1. bare CoSi2(111), ending in a Si-Co-Si trilayer, C atom (in a molecule with no bond to the surface; bonded to 3 H and C; one of 3 alike) of intact adsorbed GaEt3, coverage 0.91 per nm²: PBEsol ΔSCF on r2SCAN+rVV10 geometries (remark: its lab check passed, but had no case like this; at best metastable, as a reacted form is lower) E_B(C 1s) (E_F = 0, calibrated to one experimental line) 283.52 eV
2. clean diamond(100)-(2×1) surface with symmetric dimers, C atom (in CH3; bonded to 3 H, and to C of the surface) of reacted SiMe3(NMe2) (split into C4H12NSi (on C) and CH3 (on C)), surface concentration Γ = 0.99 nm⁻²: HSE06 ΔSCF on r2SCAN+rVV10 geometries (remark: its lab check passed, but had no case like this; other products may be lower) BE(C 1s) relative to E_vac of the surface prior to adsorption (single-line experimental calibration) 289.83 eV, binding energy offset of the carbon 1s photoemission peak from the substrate's own peak -1.17 eV
3. H/Ru(0001) (1 ML, fcc hollow), C atom (bonded to 3 H and Al; one of 2 alike) of intact adsorbed AlHMe2, surface concentration Γ = 0.99 nm⁻²: RPBE ΔSCF on r2SCAN+rVV10 geometries (remark: its lab check passed, but had no case like this; a bond of the surface opens) E_B(C 1s) (E_F = 0, calibrated to one experimental line) 282.89 eV
4. hydroxylated β-Ga2O3(010), with 5.8 terminal OH and 5.8 bridging OH per nm², C atom (in C3H9Si; bonded to 3 H and Si; one of 3 alike) of reacted SiMe3Cl (split into C3H9Si (on O) and Cl (on Ga)), coverage 0.73 per nm²: PBEsol ΔSCF on r2SCAN+rVV10 geometries (remark: its lab check passed, but had no case like this; other products may be lower) BE(C 1s) relative to E_vac of the surface prior to adsorption (single-line experimental calibration) 289.38 eV
5. OH-terminated m-HfO2(-111) (terminal OH: 2.3 nm⁻², bridging OH: 2.3 nm⁻²), C atom (in C8H19HfO3; bonded to 3 H and C; one of 6 alike) of the adsorbed product of the step O-Hf(OtBu)3* + H2O → O-Hf(OH)(OtBu)2* + tBuOH (earlier: Hf(OtBu)4 binds at O-H and loses OtBu as tBuOH), surface concentration Γ = 0.76 nm⁻²: PBEsol ΔSCF on r2SCAN+rVV10 geometries (remark: its lab check passed, but had no case like this; the product may have lower forms) BE(C 1s) relative to E_vac of the surface prior to adsorption (single-line experimental calibration) 290.31 eV
6. hydroxylated (0001) surface of α-Al2O3 with a bridging OH density of 15.3 nm⁻², C atom (in a molecule with no bond to the surface; bonded to 2 H, N and C; one of 8 alike) of intact adsorbed Hf(NEt2)4, surface concentration Γ = 0.73 nm⁻²: HSE06 ΔSCF on r2SCAN+rVV10 geometries (remark: its lab check passed, but had no case like this) BE(C 1s) relative to E_vac of the surface prior to adsorption (single-line experimental calibration) 289.97 eV
7. (0001) face of beta-Si3N4 bearing 6.0 NH2 and 6.0 NH species per square nanometre, C atom (in a molecule with no bond to the surface; bonded to 2 H, N and C; one of 4 alike) of intact adsorbed Zr(NEtMe)4, surface concentration Γ = 0.67 nm⁻²: r2SCAN ΔSCF on r2SCAN+rVV10 geometries (remark: its lab check passed, but had no case like this) BE(C 1s) relative to E_vac of the surface prior to adsorption (single-line experimental calibration) 290.19 eV
8. uncovered (111) face of platinum, C atom (bonded to 3 H and C; C-C 1.49 Å) of intact adsorbed acetylacetone (enol), surface concentration Γ = 0.94 nm⁻²: r2SCAN ΔSCF on r2SCAN+rVV10 geometries (remark: its lab check passed, but had no case like this) E_B(C 1s) (E_F = 0, calibrated to one experimental line) 284.52 eV